First-principles data

Task: estimate the optB88-vdW//r2SCAN+rVV10 result for the reaction O-H* + Ru(EtCp)2 → O-Ru(EtCp)* + EtCpH (Ru(EtCp)2 = bis(ethylcyclopentadienyl)ruthenium) at a full inhibitor layer of butylphosphonic acid (bound by BuPO3H2 + OH* → PC4H10O3* + H2O; 3.3 per nm²), less one molecule per cell, on amorphous HfO2 with 6.7 OH per nm² (1.19 nm² cell) (remark: not checked against measurements; one patch of a glass that a learned potential made).
Answer: reaction energy (from the separated reactants to the adsorbed products) 0.21 eV and reaction energy (from the separated reactants to the separated products) 0.99 eV

Task: estimate the rev-vdW-DF2 result for BuSH adsorbed on bare TiN(100) (coverage 0.86 per nm², intact).
Answer: shortest bond from adsorbate S to surface Ti 2.69 Å